First-principles data

crystal & system & theory & remark & solute segregation energy at the fracture surface, lowest-energy site of both surfaces, relative to a substitutional site in bulk Ti (negative means attraction to the surface) [eV] \\
\hline
Cd at the (11-21)[1-100] symmetric tilt grain boundary in hcp Ti & one solute atom per 0.74 nm² & r2SCAN & not checked against measurements; the host has moments that may be an artifact & -1.17 \\